We ran r2SCAN on MnMoN2 (Pbcm) and found that its formation energy is -0.64 eV per atom.
We ran r2SCAN+U on Zn$_{2}$Ni$_{3}$O$_{8}$ (R-3m, #166) and found that its shear modulus is 55 GPa and its Young's modulus is 147 GPa.
When Pt$_{5}$Sn$_{2}$ (P4/mmm, #123) is calculated with r2SCAN, the net magnetic moment is 0.00 μB per atom.
When La$_{2}$TiN$_{3}$ (103) (Immm, #71) is calculated with r2SCAN, the surface energy is 0.85 J/m².